We ran PBEsol on CoMo in Pm3̄m (using the WMo cell parameters) (remark: without LO-TO splitting) and found that its highest phonon wavenumber at q = 0 (without LO–TO splitting) is 103 cm^-1. We ran PBEsol on HfSi₃O₈ in Cmmm (remark: without LO-TO splitting) and found that its highest phonon wavenumber at q = 0 (without LO–TO splitting) is 912 cm^-1.